Simulation summary

Formula & Symmetry & Case & Functional & Remark & Result \\
\hline
monoclinic ZrSi$_{2}$ & P2$_{1}$/m, No. 11 & - & PBEsol & - & DOS near E$_{F}$ (about ±0.4 eV) 0.274 states/eV per atom \\
cubic Y$_{3}$LuAl$_{4}$ & Im-3m, No. 229 & - & r2SCAN & - & DOS near E$_{F}$ (about ±0.4 eV) 0.392 states/eV per atom; maximum zone-centre phonon frequency ω$_{max}$ of the modelled cell 289.3 cm⁻¹; formation energy referenced to the Pm-3m phases of YAl and LuAl 6.785 meV atom⁻¹ \\
trigonal Ti$_{5}$NbC$_{3}$N$_{3}$ & P3m1, No. 156 & - & SG4 & - & DOS near E$_{F}$ (about ±0.4 eV) 0.330 states/eV per atom \\
orthorhombic Ba$_{6}$SrCa$_{2}$Zn$_{3}$ & Cmm2, No. 35 & +3% biaxial strain in the (001) plane & r2SCAN & - & DOS near E$_{F}$ (about ±0.4 eV) 1.156 states/eV per atom; mean in-plane normal stress in the tension-positive convention 0.831 GPa \\
orthorhombic CaPdNiP$_{2}$ & F222, No. 22 & - & HSE06 & - & DOS near E$_{F}$ (about ±0.4 eV) 0.316 states/eV per atom \\
Cs4Mg2Pb2As3P & Fmm2 & on the lattice of Cs4Mg2Cd2As3P & OFR2 & - & DOS near E$_{F}$ (about ±0.4 eV) 0.207 states/eV per atom \\
tetragonal Rh$_{5}$Au$_{4}$ & I4/mmm, No. 139 & - & WC & - & DOS near E$_{F}$ (about ±0.4 eV) 1.534 states/eV per atom \\
monoclinic Zn$_{3}$Sn$_{3}$Sb$_{4}$P$_{2}$ & Cm, No. 8 & - & r2SCAN & - & DOS near E$_{F}$ (about ±0.4 eV) 0.101 states/eV per atom; formation energy referenced to the R3m phases of ZnSnP$_{2}$ and ZnSnSb$_{2}$ 27.12 meV atom⁻¹ \\
monoclinic K$_{3}$MgCoBiO$_{6}$ & C2, No. 5 & - & PBEsol & - & DOS near E$_{F}$ (about ±0.4 eV) 0.314 states/eV per atom; degree of spin polarisation around E$_{F}$ -57.94 %; largest local spin magnetic moment μ$_{spin}$ 2.640 Bohr magnetons \\
orthorhombic Nb$_{2}$Co$_{5}$Ni & Cmmm, No. 65 & - & PBEsol & - & DOS near E$_{F}$ (about ±0.4 eV) 1.196 states/eV per atom; degree of spin polarisation around E$_{F}$ -31.53 %; shear modulus (VRH average) 102.2 GPa; Hill-averaged Young's modulus 267.6 GPa; maximum zone-centre phonon frequency ω$_{max}$ of the modelled cell 261.0 cm⁻¹; largest local spin magnetic moment μ$_{spin}$ 0.998 Bohr magnetons \\
tetragonal Ca$_{2}$IrInN & P4/mmm, No. 123 & - & PBEsol & - & DOS near E$_{F}$ (about ±0.4 eV) 0.458 states/eV per atom \\
In$_2$NiRh & P4/mmm & - & WC & - & DOS near E$_{F}$ (about ±0.4 eV) 0.578 states/eV per atom \\
Zr6Cr3Ir2Pt & Cmmm & - & r2SCAN & - & DOS near E$_{F}$ (about ±0.4 eV) 0.653 states/eV per atom; degree of spin polarisation around E$_{F}$ -44.62 %; maximum zone-centre phonon frequency ω$_{max}$ of the modelled cell 225.7 cm⁻¹; largest local spin magnetic moment μ$_{spin}$ 2.039 Bohr magnetons; formation energy referenced to the P4/mmm phases of Zr$_{2}$CrPt and Zr$_{2}$CrIr -1.335 meV atom⁻¹ \\
orthorhombic TiNiPd$_{2}$ & F222, No. 22 & - & LDA & - & DOS near E$_{F}$ (about ±0.4 eV) 0.756 states/eV per atom; formation energy referenced to the I4/mmm phases of TiPd$_{3}$ and TiNi$_{3}$ 34.15 meV atom⁻¹ \\
orthorhombic HfNbSn & Fmm2, No. 42 & - & PBEsol & doubtful: it relaxed to a cell whose proportions differ from the given one's by over 8% & DOS near E$_{F}$ (about ±0.4 eV) 0.798 states/eV per atom; maximum zone-centre phonon frequency ω$_{max}$ of the modelled cell 206.0 cm⁻¹; formation energy referenced to the I4/mmm phases of Nb$_{2}$Sn and Hf$_{2}$Sn 10.69 meV atom⁻¹ \\
monoclinic Ti$_{2}$Pt & C2/m, No. 12 & - & PBEsol & - & DOS near E$_{F}$ (about ±0.4 eV) 0.730 states/eV per atom \\